Computed values

With r2SCAN, we obtain for Ge8Mn2Nb9 in #62 a formation energy from the elements of -0.43 eV atom⁻¹.
Calculations on As3Si3Ti10 in #189 with r2SCAN yield an occupation n_4p per As atom of 3.8 and an occupied As 4p band center relative to the Fermi level of -4.48 eV.
With HSE06, we obtain for trirutile Cr2O6W a calculated smallest direct band-gap energy Eg,dir of 3.08 eV and a calculated band gap including spin-orbit coupling of 2.81 eV.
Calculations on C12H10Cl2N2O6 in #2 with r2SCAN+rVV10 yield an average Bader charge of C of 0.63 e, an average Bader charge of H of 0.29 e, an average Bader charge of O of -1.24 e, an average Bader charge of N of -1.31 e and an average Bader charge of Cl of -0.22 e.
Calculations on Hf4ZrN6 in Cmcm with r2SCAN yield a closest Hf–N contact distance of 2.08 Å and a closest Zr–N contact distance of 2.21 Å.
With r2SCAN, we obtain for IrPt3Rh12 in #123 a closest Rh–Ir contact distance of 2.68 Å, a minimum Rh–Rh interatomic distance of 2.68 Å and a closest Rh–Pt contact distance of 2.71 Å.
With r2SCAN+rVV10, we obtain for Sc3Te2Se2 in C2/m a Fermi-level DOS projected onto Sc 3d orbitals (per eV per Sc atom) of 0.82, a Fermi-level DOS projected onto Te 5s orbitals (per eV per Te atom) of 0.003, a Fermi-level DOS projected onto Te 5p orbitals (per eV per Te atom) of 0.063 and a Fermi-level DOS projected onto Se 4p orbitals (per eV per Se atom) of 0.061.
With r2SCAN, we obtain for AgGa2Y3 in #164 a mean atomic volume of 23.2 Å^3/atom.
Calculations on K4NaPa3S8 in #166 with r2SCAN+rVV10 yield a size of the spin moment per protactinium atom with spin-orbit interaction included of 0.95 μ_B and a net spin moment μS from a spin-orbit calculation of 3.75 μB per formula unit.
With HSE06, we obtain for C6H11NO3 in #4 a calculated smallest direct band-gap energy Eg,dir of 7.02 eV and a calculated band gap including spin-orbit coupling of 6.94 eV.
With r2SCAN+rVV10 shifted to the HSE06 gap, we obtain for rock-salt PbSe in #225 a static index of refraction (electronic only) of 4.10, an ε∞ of 16.8, a refractive index at a wavelength of 589 nm of 5.34, a lowest photon energy with direct absorption coefficient α_dir ≥ 1 μm⁻¹ of 0.94 eV, a calculated excess of the optical onset over the energy gap of 0.22 eV and a lowest photon energy with direct absorption coefficient α_dir ≥ 10 μm⁻¹ of 1.77 eV. Experimentally, it has a refractive index of 4.75 (at 10000 nm, 300 K) and an electronic permittivity of 22.9 (298 K).
With r2SCAN, we obtain for ZrVRu in Imma (remark: metallic, and in good metals electrons carry most of the heat) a bulk/shear modulus ratio of 3.13, a speed of longitudinal sound waves of 5.81 km s⁻¹, a shear-wave speed cs of 2.75 km s⁻¹, a Debye velocity of 3.10 km s⁻¹, a Debye temp. of 363 K and a lower limit of lattice thermal conductivity of 0.98 W/mK.
With r2SCAN, we obtain for Ta5Nb6Pd in Immm a spectral extent of optical hyperbolicity of 0.00 eV and an average interband contribution to Im(ε) in the 800–2500 nm range of 57.
Calculations on MgPtZn2 in #139 with r2SCAN yield an interband contribution to ε2 at 3 eV of 15 and an interband contribution to ε2 at 5 eV of 6.4.
Calculations on La3MgN in #47 with r2SCAN+rVV10 yield an interband contribution to ε2 at 0.5 eV of 64, an interband contribution to ε2 at 0.75 eV of 38, an interband contribution to ε2 at 1 eV of 27, an interband contribution to ε2 at 1.25 eV of 21, an interband contribution to ε2 at 1.5 eV of 18 and an interband contribution to ε2 at 2 eV of 12.
Calculations on AgCs2F7Mg2 in #139 with r2SCAN yield an electron effective mass mn* (density of states) of 0.77 m₀, a Nc at 300 K of 1.7e+19 cm⁻³, an E_CB2 − E_CB1 of 2.06 eV, a hole effective mass of 11 m₀, a DOS effective mass m*_DOS (holes) of 14 m₀ and a hole effective density of states (Nv) at 300 K of 1.3e+21 cm⁻³.